BLYP predicts that Cu incorporated on the Si sublattice in pyrite-type SiN2 (1 out of 8) (remark: doubtful: it includes the strain energy of another functional's geometry) has a substitution energy E_sub of 5.06 eV.